With r2SCAN, we obtain for Zr₆CoCu (I4/mmm) a unscreened plasma energy of free electrons of 3.60 eV, a least unscreened plasma energy over polarisations of 2.98 eV, a lowest plasmon of 16.39 eV, a plasmonic quality −ε1/ε2 at 633 nm of 0.31, a sunlight absorbed by an opaque piece of 36 % and a daylight through a 10 nm film of 23 %.
Calculations on Y₃Cu₄Ga₄ (Immm) with r2SCAN yield a unscreened plasma energy of free electrons of 3.84 eV, a least unscreened plasma energy over polarisations of 3.72 eV, a lowest plasmon of 14.05 eV, a plasmonic quality −ε1/ε2 at 633 nm of 0.26, a sunlight absorbed by an opaque piece of 42 % and a daylight through a 10 nm film of 35 %.
With r2SCAN, we obtain for Cu2AuAl (P4/mmm) a unscreened plasma energy of free electrons of 8.70 eV, a least unscreened plasma energy over polarisations of 8.41 eV, a lowest plasmon of 15.43 eV, a plasmonic quality −ε1/ε2 at 633 nm of 0.76, a sunlight absorbed by an opaque piece of 24 % and a daylight through a 10 nm film of 35 %.
Calculations on TaVW₃ (Cmcm) with r2SCAN yield a unscreened plasma energy of free electrons of 6.62 eV, a least unscreened plasma energy over polarisations of 5.83 eV, a lowest plasmon of 15.37 eV, a plasmonic quality −ε1/ε2 at 633 nm of 0.08, a sunlight absorbed by an opaque piece of 36 % and a daylight through a 10 nm film of 19 %.